First-principles data

Crystal; Symmetry; System; Functional; Remark; Result
Cu; Fm-3m; F migration by the interstitial mechanism; r2SCAN+rVV10 on rescaled r2SCAN geometries; not checked against measurements; "migration barrier for diffusion in three dimensions (without zero-point energy) 0.23 eV; migration barrier for diffusion in three dimensions (with zero-point energy from r2SCAN) 0.22 eV"
trinickel aluminide; Pm-3m; Cl_i diffusion; r2SCAN; "not checked against measurements; run without spin, though r2SCAN would give the crystal moments; the small cell strains the interstitial, raising its energy; the small cell strains the saddle, raising its energy"; "migration barrier for diffusion in three dimensions (without zero-point energy) 1.17 eV; migration barrier for diffusion in three dimensions (with zero-point energy) 1.14 eV"
titanium diboride; P6/mmm; O_i diffusion; PBEsol on rescaled r2SCAN geometries; not checked against measurements; "migration barrier for diffusion in three dimensions (without zero-point energy) 1.11 eV; migration barrier for diffusion in three dimensions (with zero-point energy from r2SCAN) 1.08 eV"
Pt; Fm-3m; O migration by the interstitial mechanism; RPBE on rescaled r2SCAN geometries; "the same calculation in r2SCAN missed its lab check on diffusivities; run without spin, though r2SCAN would give the crystal moments"; "migration barrier for diffusion in three dimensions (without zero-point energy) 1.45 eV; migration barrier for diffusion in three dimensions (with zero-point energy from r2SCAN) 1.42 eV"
TiAlN2; I4_1/amd; O_i diffusion, at rest O takes a site of N and pushes that atom out; RPBE on rescaled r2SCAN geometries; not checked against measurements; "migration barrier for diffusion in three dimensions (without zero-point energy) 2.38 eV; migration barrier for diffusion in three dimensions (with zero-point energy from r2SCAN) 2.39 eV"
titanium mononitride; Fm-3m; B_i diffusion; r2SCAN+rVV10 on rescaled r2SCAN geometries; not checked against measurements; "migration barrier for diffusion in three dimensions (without zero-point energy) 1.05 eV; migration barrier for diffusion in three dimensions (with zero-point energy from r2SCAN) 1.03 eV"
ditantalum nitride; P-31m; H_i diffusion; r2SCAN; "not checked against measurements; reaching this path from the most stable site may cost more"; "migration barrier for diffusion in three dimensions (without zero-point energy) 0.84 eV; migration barrier for diffusion in three dimensions (with zero-point energy) 0.94 eV"
molybdenum mononitride; Pnma; H_i diffusion; RPBE on rescaled r2SCAN geometries; not checked against measurements; "migration barrier for diffusion in three dimensions (without zero-point energy) 0.81 eV; migration barrier for diffusion in three dimensions (with zero-point energy from r2SCAN) 0.79 eV"
CoAl; Pm-3m; Cl migration by the interstitial mechanism; PBEsol on rescaled r2SCAN geometries; "not checked against measurements; run without spin, though r2SCAN would give the crystal moments; the small cell strains the interstitial, raising its energy; the small cell strains the saddle, raising its energy"; "migration barrier for diffusion in three dimensions (without zero-point energy) 0.31 eV; migration barrier for diffusion in three dimensions (with zero-point energy from r2SCAN) 0.29 eV"
ruthenium metal; P6_3/mmc; Cl_i diffusion; r2SCAN; "not checked against measurements; the small cell strains the interstitial, raising its energy; the small cell strains the saddle, raising its energy"; "migration barrier for diffusion in three dimensions (without zero-point energy) 0.89 eV; migration barrier for diffusion in three dimensions (with zero-point energy) 0.88 eV"
PtAl2; Fm-3m; C migration by the interstitial mechanism; PBEsol on rescaled r2SCAN geometries; "not checked against measurements; a lower, broken-up form of the interstitial isn't counted"; "migration barrier for diffusion in three dimensions (without zero-point energy) 0.84 eV; migration barrier for diffusion in three dimensions (with zero-point energy from r2SCAN) 0.80 eV"
nickel monosilicide; Pnma; N_i diffusion; r2SCAN; "not checked against measurements; one hop wasn't confirmed by a DFT saddle, so a barrier may be higher; reaching this path from the most stable site may cost more"; "migration barrier for diffusion in three dimensions (without zero-point energy) 1.12 eV; migration barrier for diffusion in three dimensions (with zero-point energy) 1.09 eV"
Mo; Im-3m; B migration by the interstitial mechanism; RPBE on rescaled r2SCAN geometries; the same calculation in r2SCAN missed its lab check on diffusivities; "migration barrier for diffusion in three dimensions (without zero-point energy) 1.20 eV; migration barrier for diffusion in three dimensions (with zero-point energy from r2SCAN) 1.16 eV"
trinickel silicide; Pm-3m; N_i diffusion; RPBE on rescaled r2SCAN geometries; "not checked against measurements; reaching this path from the most stable site may cost more"; "migration barrier for diffusion in three dimensions (without zero-point energy) 1.04 eV; migration barrier for diffusion in three dimensions (with zero-point energy from r2SCAN) 1.00 eV"
Hf; P63/mmc; H migration by the interstitial mechanism; RPBE on rescaled r2SCAN geometries; the same calculation in r2SCAN missed its lab check on activation energies; "migration barrier for diffusion in three dimensions (without zero-point energy) 0.44 eV; migration barrier for diffusion in three dimensions (with zero-point energy from r2SCAN) 0.40 eV"
ruthenium monosilicide; Pm-3m; B_i diffusion; r2SCAN; not checked against measurements; "migration barrier for diffusion in three dimensions (without zero-point energy) 1.63 eV; migration barrier for diffusion in three dimensions (with zero-point energy) 1.59 eV"
scandium trialuminide; Pm-3m; S_i diffusion; RPBE on rescaled r2SCAN geometries; not checked against measurements; "migration barrier for diffusion in three dimensions (without zero-point energy) 0.71 eV; migration barrier for diffusion in three dimensions (with zero-point energy from r2SCAN) 0.72 eV"
titanium aluminide; P4/mmm; S_i diffusion; RPBE on rescaled r2SCAN geometries; "not checked against measurements; run without spin, though r2SCAN would give the crystal moments"; "migration barrier for diffusion in three dimensions (without zero-point energy) 1.81 eV; migration barrier for diffusion in three dimensions (with zero-point energy from r2SCAN) 1.78 eV"
vanadium; Im-3m; C_i diffusion; RPBE on rescaled r2SCAN geometries; "the same calculation in r2SCAN missed its lab check on diffusivities; run without spin, though r2SCAN would give the crystal moments"; "migration barrier for diffusion in three dimensions (without zero-point energy) 1.14 eV; migration barrier for diffusion in three dimensions (with zero-point energy from r2SCAN) 1.10 eV"
iridium; Fm-3m; O_i diffusion; PBEsol on rescaled r2SCAN geometries; the same calculation in r2SCAN missed its lab check on diffusivities; "migration barrier for diffusion in three dimensions (without zero-point energy) 2.36 eV; migration barrier for diffusion in three dimensions (with zero-point energy from r2SCAN) 2.31 eV"
Rh; Fm-3m; I migration by the interstitial mechanism, on the way I takes a site of Rh and pushes that atom out; PBEsol on rescaled r2SCAN geometries; "not checked against measurements; the small cell strains the interstitial, raising its energy; the small cell strains the saddle, raising its energy; the barrier differs much at the rougher settings that chose the path"; "migration barrier for diffusion in three dimensions (without zero-point energy) 0.83 eV; migration barrier for diffusion in three dimensions (with zero-point energy from r2SCAN) 0.80 eV"
Ti; P63/mmc; F migration by the interstitial mechanism; RPBE on rescaled r2SCAN geometries; not checked against measurements; "migration barrier for diffusion in three dimensions (without zero-point energy) 1.21 eV; migration barrier for diffusion in three dimensions (with zero-point energy from r2SCAN) 1.20 eV"
Co; Fm-3m; C migration by the interstitial mechanism, ferromagnetic; PBEsol on rescaled RPBE geometries; the same calculation in RPBE missed its lab check on diffusivities; "migration barrier for diffusion in three dimensions (without zero-point energy) 2.00 eV; migration barrier for diffusion in three dimensions (with zero-point energy from RPBE) 1.97 eV"
Au; Fm-3m; H migration by the interstitial mechanism; r2SCAN+rVV10 on rescaled r2SCAN geometries; the same calculation in r2SCAN missed its lab check on activation energies; "migration barrier for diffusion in three dimensions (without zero-point energy) 0.16 eV; migration barrier for diffusion in three dimensions (with zero-point energy from r2SCAN) 0.12 eV"
Ni2Al3; P-3m1; C_i diffusion; RPBE on rescaled r2SCAN geometries; not checked against measurements; "migration barrier for diffusion in three dimensions (without zero-point energy) 0.83 eV; migration barrier for diffusion in three dimensions (with zero-point energy from r2SCAN) 0.80 eV"
titanium disilicide; Fddd; N_i diffusion; r2SCAN; not checked against measurements; "migration barrier for diffusion in three dimensions (without zero-point energy) 1.03 eV; migration barrier for diffusion in three dimensions (with zero-point energy) 0.99 eV"
tantalum monocarbide; Fm-3m; F_i diffusion, at rest F takes a site of C and pushes that atom out; PBEsol on rescaled r2SCAN geometries; not checked against measurements; "migration barrier for diffusion in three dimensions (without zero-point energy) 1.30 eV; migration barrier for diffusion in three dimensions (with zero-point energy from r2SCAN) 1.31 eV"
dimolybdenum carbide; Pbcn; H_i diffusion; PBEsol on rescaled r2SCAN geometries; not checked against measurements; "migration barrier for diffusion in three dimensions (without zero-point energy) 1.08 eV; migration barrier for diffusion in three dimensions (with zero-point energy from r2SCAN) 1.15 eV"
copper dialuminide; I4/mcm; B_i diffusion; r2SCAN; not checked against measurements; "migration barrier for diffusion in three dimensions (without zero-point energy) 1.76 eV; migration barrier for diffusion in three dimensions (with zero-point energy) 1.74 eV"
purple gold; Fm-3m; F_i diffusion; r2SCAN+rVV10 on rescaled r2SCAN geometries; "not checked against measurements; the barrier differs much at the rougher settings that chose the path; in at least one functional the barrier is too small to resolve"; "migration barrier for diffusion in three dimensions (without zero-point energy) 0.15 eV; migration barrier for diffusion in three dimensions (with zero-point energy from r2SCAN) 0.13 eV"
tantalum mononitride; P-62m; Cl_i diffusion, at rest Cl takes a site of N and pushes that atom out; PBEsol on rescaled r2SCAN geometries; "not checked against measurements; the small cell strains the interstitial, raising its energy; the small cell strains the saddle, raising its energy; a lower path may have been missed"; "migration barrier for diffusion in three dimensions (without zero-point energy) 4.01 eV; migration barrier for diffusion in three dimensions (with zero-point energy from r2SCAN) 4.02 eV"
nickel monoaluminide; Pm-3m; C_i diffusion; PBEsol on rescaled r2SCAN geometries; not checked against measurements; "migration barrier for diffusion in three dimensions (without zero-point energy) 0.38 eV; migration barrier for diffusion in three dimensions (with zero-point energy from r2SCAN) 0.35 eV"